DFT results

crystal; space group; method; remark; result
AsSeI; P3m1; DFT-LDA; -; hole eff. mass (directional harmonic avg.) 0.505 m0
Ba3STe2; I4/mmm; DFT-LDA; -; hole eff. mass (directional harmonic avg.) 0.336 m0
Sr₃SbBr₃; Pm3̄m; GLLB-SC; -; hole eff. mass (directional harmonic avg.) 0.454 m0
NaCu₂VSe₄; P4̄2m; BLYP; doubtful; hole eff. mass (directional harmonic avg.) 0.798 m0
Sr₃BSbO₃; P6₃/mmc; r²SCAN; doubtful; hole eff. mass (directional harmonic avg.) 0.935 m0
GaAl₃P₃Sb; R3m; GGA-PBEsol; -; "hole eff. mass (directional harmonic avg.) 0.254 m0; G_H 41.18 GPa; Hill Young's modulus E_H 104.5 GPa; single-crystal elastic constant C11 137.0 GPa; single-crystal elastic constant C12 47.53 GPa; single-crystal elastic constant C13 40.97 GPa"
Ba₂MgP₂; Cmc2₁; r²SCAN; -; hole eff. mass (directional harmonic avg.) 0.568 m0
MoSnS₂Te₂; C2; TM; doubtful; hole eff. mass (directional harmonic avg.) 0.445 m0
Ba3BrCl5; Amm2; optB88-vdW; -; "hole eff. mass (directional harmonic avg.) 2.564 m0; energy of mixing ΔE_mix (reference states: BaBr₂ and BaCl₂, both in space group P6̄2m) 20.14 meV per atom"
Cs₂N₃I; P4/mbm; r²SCAN; doubtful; hole eff. mass (directional harmonic avg.) 4.566 m0
Sn₂OFBr; Cmme; DFT-LDA; -; hole eff. mass (directional harmonic avg.) 1.148 m0
InAl3AsSb3; R3m; r²SCAN; -; hole eff. mass (directional harmonic avg.) 0.169 m0
Ac₄N₂TeSeI₂; Cm; r2SCAN+D3(BJ); -; "hole eff. mass (directional harmonic avg.) 1.708 m0; energy of mixing ΔE_mix (reference states: Ac₂NSeI and Ac₂NTeI, both in space group C2/m) 11.35 meV per atom"
CaAgPO₄; I4̄; r²SCAN; -; "hole eff. mass (directional harmonic avg.) 4.765 m0; G_H 6.66 GPa; Hill Young's modulus E_H 19.28 GPa; single-crystal elastic constant C11 85.58 GPa; single-crystal elastic constant C12 60.31 GPa"
SrZnO2; R-3m; PBEsol+D3(BJ); doubtful; hole eff. mass (directional harmonic avg.) 1.074 m0
Mg₂BeHgZn₂Te₃S₃; P1; optPBE-vdW; -; "hole eff. mass (directional harmonic avg.) 0.354 m0; energy of mixing ΔE_mix (reference states: Mg₂BeHgZn₂Te₆ and Mg₂BeHgZn₂S₆, both in space group C2) 37.35 meV per atom"
GaAl₂As₃; Cmc2₁; DFT-LDA; -; hole eff. mass (directional harmonic avg.) 0.222 m0
Rb₂CaBrClI₂; Immm; r²SCAN; -; "hole eff. mass (directional harmonic avg.) 1.445 m0; maximum phonon frequency at Γ (simulation cell) 282.0 cm⁻¹"
LiSnNO; R3m; r²SCAN; -; hole eff. mass (directional harmonic avg.) 0.898 m0
CaSn₂O₅; C2/c; r²SCAN; -; hole eff. mass (directional harmonic avg.) 2.205 m0
KGeSb; R3m; r²SCAN; -; hole eff. mass (directional harmonic avg.) 0.302 m0
Be2SeTe; I-42d; r²SCAN; -; hole eff. mass (directional harmonic avg.) 0.423 m0
CaCdO2; R-3m; r²SCAN; -; "hole eff. mass (directional harmonic avg.) 0.822 m0; G_H 60.04 GPa; Hill Young's modulus E_H 156.2 GPa; single-crystal elastic constant C11 223.6 GPa; single-crystal elastic constant C12 92.19 GPa"
BaGa₂Te₄; P4/nbm; r²SCAN; -; "hole eff. mass (directional harmonic avg.) 0.647 m0; maximum phonon frequency at Γ (simulation cell) 234.4 cm⁻¹"